Calculated properties

Mg2Pt3Zn3 in Amm2 by HSE06 → N(E) within ~0.2 eV of EF 0.195 states/eV per atom
V4ZnC2S in P-6m2 by r2SCAN+SOC → N(E) within ~0.2 eV of EF 0.674 states/eV per atom
LaIrSiP in P4/nmm, no. 129 by LAK → N(E) within ~0.2 eV of EF 0.317 states/eV per atom
MgIr₂Sn₂ in P-3m1, no. 164, +1.5% biaxial strain in the (11-20) plane by r2SCAN → N(E) within ~0.2 eV of EF 0.374 states/eV per atom, energy relative to the unstrained structure 6.073 meV/atom, average in-plane normal stress (+ tensile, − compressive) 3.388 GPa
PdNi2Ga in P4/mmm by revTPSS → N(E) within ~0.2 eV of EF 0.750 states/eV per atom, avg. Fermi velocity vF 2.821 10⁵ m/s, DOS spin polarization near EF -57.75 %, maximum atom-resolved spin moment 0.394 Bohr magnetons
Ti₂ZnN MAX phase, -2.4% uniaxial strain along [1-100] by HSE06 → N(E) within ~0.2 eV of EF 0.353 states/eV per atom, energy relative to the unstrained structure 7.893 meV/atom, uniaxial stress (tension positive) -8.026 GPa
SrPdRhGe₂ in I-4m2, no. 119 by MS-B86bl → N(E) within ~0.2 eV of EF 0.651 states/eV per atom
PbGe₂Si₂ in R3m, no. 160 by PBEsol → N(E) within ~0.2 eV of EF 0.091 states/eV per atom
HfSnS₂ in R-3m, no. 166 by rev-vdW-DF2 → N(E) within ~0.2 eV of EF 0.454 states/eV per atom, avg. Fermi velocity vF 6.760 10⁵ m/s
Zr₆CSb in R-3, no. 148 by HISS+SOC → N(E) within ~0.2 eV of EF 0.297 states/eV per atom
MgAl₃O in Pm-3m, no. 221 by LDA → N(E) within ~0.2 eV of EF 0.719 states/eV per atom
Mg₄Au₂In in R-3m, no. 166 by LDA → N(E) within ~0.2 eV of EF 0.339 states/eV per atom